r2SCAN meta-GGA gives YbCl2 (P42/mnm, tetragonal) an enthalpy of formation of -2.61 eV atom⁻¹. When YbCl2 (Pbca) is measured, the formation enthalpy is -800 kJ/mol (298 K).
r²SCAN+rVV10 gives K2Tl2Al3F13 (P21/c) an enthalpy of formation of -3.38 eV atom⁻¹.
r2SCAN meta-GGA gives ZnCo4O5 (I-4) an enthalpy of formation of -1.20 eV atom⁻¹.
r²SCAN+U gives Li3CoO4 (Cmmm, orthorhombic) an enthalpy of formation of -1.58 eV atom⁻¹.
r²SCAN+rVV10 gives YInCl4 (C2/c, monoclinic) an enthalpy of formation of -2.13 eV atom⁻¹.
r²SCAN+rVV10 predicts that T2-MgAl2C2 (P-3m1, trigonal) has an enthalpy of formation of -0.20 eV atom⁻¹.
r²SCANh predicts that β-Li3BN2 has an enthalpy of formation of -0.96 eV atom⁻¹. Measurements on Li3BN2 (phase not stated) find a formation enthalpy of -534.5 kJ/mol (298 K, oxide melt solution calorimetry).
r2SCAN meta-GGA gives Ti2Cu4Al (R-3m, rhombohedral) an enthalpy of formation of -0.21 eV atom⁻¹.
r²SCAN+rVV10 gives RbNaBe2O3 (Pna21, orthorhombic) an enthalpy of formation of -2.32 eV atom⁻¹.
r2SCAN meta-GGA predicts that Mo3Mn3B8 (Pmm2, orthorhombic) has an enthalpy of formation of -0.44 eV atom⁻¹.
r²SCAN+rVV10 predicts that Cs2CuB2O5 (Cc) has an enthalpy of formation of -2.04 eV atom⁻¹.
r2SCAN meta-GGA gives Gd2Si2Te (R-3m) an enthalpy of formation of -1.07 eV atom⁻¹.
r²SCAN+rVV10 gives CsFeSeS (C2/m) an enthalpy of formation of -1.05 eV atom⁻¹.
r²SCANh gives BeClF (Cmc21, orthorhombic) an enthalpy of formation of -2.60 eV atom⁻¹.
r2SCAN meta-GGA predicts that Cr2V3Se6 (R-3) has an enthalpy of formation of -0.97 eV atom⁻¹.
r2SCAN meta-GGA predicts that Cr3AlC (Pm-3m, cubic) has an enthalpy of formation of -0.02 eV atom⁻¹.